Calculated properties

Within vdW-DF2, tetragonal FeIn₂S₄ (I4̄) is found to have a density of states within about 0.2 eV of the Fermi level of 0.525 states/eV per atom, a spin polarisation near the Fermi level of -99.99 % and a largest spin moment on one atom of 3.214 μB. monoclinic Mo₄W₅ (C2/m) (-1% biaxial strain in the (001) plane) was studied in TM, where its density of states within about 0.2 eV of the Fermi level equals 0.502 states/eV per atom.